DFT results

Pb₂CdSe₂Te [P3̄m1]
functional: PET-MAD-S 1.6 (machine-learned potential)
bulk modulus: 49 GPa

Mg₂GaGe (magnesium gallium germanide) [Amm2]
functional: PBEsol
remark: without LO-TO splitting
top zone-centre optical mode: 278 cm-1

Hg₃In₃AsP₂Se₃ [Cm]
functional: r²SCAN+rVV10
remark: doubtful: it includes the strain energy of another functional's geometry
formation energy from the elements: -0.3 eV/atom

BaMgOPo [P6₃mc], +2% biaxial strain in the (0001) plane
functional: r2SCAN
remark: without LO-TO splitting
top zone-centre optical mode: 631 cm-1

BaYO₂Cl [P4mm]
functional: r2SCAN
formation energy from the elements: -3.3 eV/atom

Li₄CuNBrCl [Imm2]
functional: LDA
remark: doubtful: it includes the strain energy of another functional's geometry
formation energy from the elements: -1.2 eV/atom

LiVOsGe (lithium vanadium osmium germanide) [F4̄3m]
functional: PBEsol
longitudinal wave speed cL in a polycrystal: 5.502 km/s
polycrystalline shear wave velocity: 2.883 km/s
ΘD (elastic): 409.3 K

AgSbSe [Pnma]
functional: PBEsol
formation energy from the elements: 0.0 eV/atom